DFT results

According to r²SCAN, cubic P3 Sc4 Se1 (space group Pm-3m) has a mean atomic volume of 19 A^3/atom.
At the HSE level, orthorhombic As1 S1 Zr1 (100) (space group Immm) (3.6 Å thin film) (remark: doubtful) shows a CBM depth below vacuum of 3.7 eV.
According to GGA-PBEsol, rhombohedral ordered Ba3Mo1.5W0.5O9 (space group R3) has an enthalpy of formation of -2.7 eV per atom.
According to r²SCAN, hexagonal Ag2 Au3 In3 (space group P63/mcm) has a N(E) within ~0.4 eV of EF of 0.269 states/eV per atom.
At the rMS-RPBEl level, tetragonal Au1 Ga3 Pd4 Sr2 (space group P-4m2) (remark: doubtful: it includes the strain energy of another functional's geometry) shows an enthalpy of formation of -0.7 eV per atom.
According to HSE, P incorporated on the N sublattice (PN) in tetragonal B1 Ir1 N1 Sr1 (space group P4/nmm) (1/8 substitution) has a N(E) within ~0.4 eV of EF of 0.365 states/eV per atom.
According to GGA-PBEsol, LaY3O6 (space group Cm) has a B0 of 139 GPa.
According to MACE-MPA-0 (machine-learned potential), monoclinic Ge1 Rh1 Sc2 Si1 (space group C2/m) has a lowest ω_opt(Γ) (< 0 if imaginary) of 95.97 1/cm.
According to r²SCAN, substitutional W (WSi) in hexagonal diamond Si (1/36 substitution) (remark: doubtful: it includes the strain energy of another functional's geometry) has a ΔE_sub of 3.7 eV.
According to r2SCAN+D3(BJ)-ATM, orthorhombic Be1 S3 Zn2 (010) (space group Imm2) (16.5 Å thin film) has a CBM depth below vacuum of 2.9 eV.
According to GGA-PBEsol, Hf incorporated on the Ti sublattice (HfTi) (site 6 of 6) in trigonal C1 N1 Ti2 (space group P3m1) (1/24 substitution) has a ΔE_sub of 0.2 eV.
At the r²SCAN level, triclinic ordered Al0.75Ga0.25BiS2 (space group P-1) (remark: doubtful) shows a N(E) within ~0.4 eV of EF of 0.106 states/eV per atom.
At the r2SCAN+SOC level, a neutral Ti-on-Ta antisite (TiTa) (site 1 of 2) in trigonal C3 Ta2 Ti1 (space group P-3m1) (48-atom cell, chemical potentials of the pure elements) shows a formation enthalpy of -1.1 eV.
At the r²SCAN level, orthorhombic Ge1 Ni6 Si3 Ti1 (space group Amm2) shows a mean Si–neighbor distance (6 nearest neighbors) of 2.299 angstrom.
At the PET-OMAD-S (machine-learned potential) level, a neutral vacancy on the Nb sublattice (VNb) (14-fold site) in monoclinic C1 Nb6 P2 (space group C2/m) (27-atom cell, chemical potentials of the pure elements) shows a formation enthalpy of 3.4 eV.
According to HISS, a sheet of HfZrSSe3 (space group Cm) (3 layers) (remark: doubtful) has an ionization potential (IP) of 6.6 eV.